First-principles data

Au4Si (space group C2221), (001) surface, 11.7 Å film by PET-OMAD-S (machine-learned potential) => surface energy 0.82 J/m^2